DFT results

crystal, space group, case, functional, result
MgCd5Y3Ag3, Imm2, -, HSE, E_f -0.31 eV atom⁻¹
spinel Ni2GeO4, -, "H at the O position, 1 in every 16 substituted", r²SCAN, unit-cell parameter a 8.232 Å; average nearest-neighbor distance at the doped site 1.575 Å; relative change in mean atomic volume 0.285 %